Calculated properties

Sn_Ni in a-Ni60Nb40, mean over sites by PBEsol on r2SCAN geometries (remark: not checked against measurements; a learned potential made the glass; only 1 site gave a value; sites were chosen for an easy hop of the host's atom) -> binding energy to a neighbouring Ni vacancy (positive if they attract) 0.29 eV, barrier to hop into a neighbouring Ni vacancy 0.17 eV